DFT results

Q: What does PBEsol give for the (010) CoAg2Cu surface (space group C2/m) (5.4 Å thick)?
A: The mean nearest-neighbor separation is 2.465 Å, the film thickness t from the outermost nuclear positions is 4.125 Å and the smallest interatomic separation is 2.173 Å.

Q: What does RPBE give for As_{Si} (next to 2 Si and 8 Ta) in Ta3WSi2 (space group C2) (As doping level: 8.33%)?
A: The electronic density of states near the Fermi level (within about 0.4 eV) is 0.632 states/eV per atom.

Q: What does PBEsol give for N_{O} in NbO (space group Pm-3m) (1 in every 12 substituted)?
A: The unit cell dimension a is 4.193 Å, the mean dopant-site bond length (CN = 4) is 2.057 Å and the relative change in volume per atom is 0.124 %.

Task: estimate the r²SCAN+D3(BJ) result for WMo3S5Se3 (space group Cm).
Answer: computed largest spacing between adjacent energy levels near the Fermi level 0.849 eV and computed energy gap between occupied and unoccupied states 0.849 eV

Task: estimate the HSE06@PBE result for the (11-20) surface of K2ClI (space group R-3m) (11.4 Å film).
Answer: electron affinity (EA) 1.32 eV

As measured, bulk SiO2 (amorphous, fused silica) has a band gap of 9.0 eV (298 K).
Task: estimate the PBEsol result for the (001) α-cristobalite SiO2 surface (8.8 Å thick).
Answer: computed electronic band gap 3.62 eV

Q: What does PBEsol give for MgZnRh4O8 (space group F-43m)?
A: The unit cell dimension a is 8.519 Å.

Task: estimate the r2SCAN result for Zr substituting for Nb in HfNbW2C3 (space group R3m) (1 in 4).
Answer: electronic density of states near the Fermi level (within about 0.4 eV) 0.247 states/eV per atom

Q: What does PW91 give for the (010) surface of SnSi7 (space group Cmm2) (19.0 Å film, hydrogen-capped) (remark: doubtful: it includes the strain energy of another functional's geometry)?
A: The E_surf with the bulk solid and H2 molecules as reference states is 0.269 J m-2.

Q: What does PBE give for Ta3Nb3C2N4 (space group C2)?
A: The density is 10.59 g/cm³, the mean nearest-neighbor separation is 2.099 Å, the unit cell dimension a is 10.81 Å, the b lattice parameter is 5.301 Å, the unit-cell edge length c is 5.872 Å and the lattice angle β of the conventional cell is 122.9 °.

Task: estimate the LDA result for Bi3SbSe2Te4 (space group Pm) (remark: doubtful: it includes the strain energy of another functional's geometry).
Answer: E_f -0.22 eV atom⁻¹

Q: What does mBJ give for K2ZnS2O6 (space group R-3m)?
A: The harmonic average of the effective mass of holes over crystal directions is 8.359 m_0.

Task: estimate the PET-OMat-S (machine-learned potential) result for Ta2W4C3N3 (space group Cm).
Answer: Voigt–Reuss–Hill shear modulus 239.8 GPa, E_VRH 587.5 GPa, ω_max(Γ) of the simulation cell 681.3 cm-1, mixing enthalpy with respect to Amm2 TaW2N3 and Amm2 TaW2C3 -118.4 meV atom⁻¹, Poisson's ratio from the Hill-averaged bulk and shear moduli 0.225 and longitudinal wave velocity of the polycrystalline aggregate 6.665 km s⁻¹

Q: What does MS2 give for the (10-10) SrMg2FeH8 surface (space group P-3m1) (7.8 Å thick) (remark: doubtful: it includes the strain energy of another functional's geometry)?
A: The surface formation energy is 0.53 J m-2.

Task: estimate the PBE result for a neutral Ga vacancy in AuGaO2 (space group P63/mmc) (32-atom cell).
Answer: avg. 1NN radial relaxation around the defect (+ outward, − inward) 0.111 Å and maximum change in position of a host atom 0.112 Å

Task: estimate the rSCAN result for the (0001) hexagonal close-packed Li surface (10.2 Å thick).
Answer: electronic density of states near the Fermi level (within about 0.2 eV) 0.487 states/eV per atom

Task: estimate the PBE result for a (10-10) film of NbN (roughly 8 angstroms thick).
Answer: electronic density of states near the Fermi level (within about 0.2 eV) 0.469 states/eV per atom

Q: What does vdW-DF-cx give for neutral V_{Se} (site 3 of 3) in ordered MoSe1.5Te0.5 (space group P3m1) (periodic cell with 24 atoms)?
A: The total spin magnetic moment of the cell is 0.000 μ_B and the highest spin magnetic moment among all atomic sites is 0.000 μ_B.

Task: estimate the PBE0@PBE result for the (0001) beta-Ge3N4 surface (space group P6_3/m) (6.1 Å thick).
Answer: computed electronic band gap 3.21 eV

Q: What does PBEsol give for a neutral O vacancy (site 2 of 2) in GeSiO4 (space group C2221) (24-atom cell)?
A: The avg. 1NN radial relaxation around the defect (+ outward, − inward) is -0.285 Å and the maximum change in position of a host atom is 0.563 Å.

Q: What does PBE give for the (100) TiSnO4 surface (space group I-4m2) (7.7 Å thick)?
A: The computed Eg^dir is 2.995 eV.

Q: What does PBEsol give for the (11-20) AlBiO3 surface (space group R-3) (10.1 Å thick)?
A: The surface formation energy is 0.82 J m-2.

Q: What does PBE+D3(BJ) give for As substituting for S (next to 1 Mo and 2 Ti) in TiMo2TaS8 (space group Pmm2) (1 in 32)?
A: The substitution energy is 2.00 eV.

Q: What does PW91 give for the (010) Li2AgCl3 surface (space group Immm) (5.2 Å thick) (remark: doubtful: it includes the strain energy of another functional's geometry)?
A: The surface formation energy is 0.07 J m-2.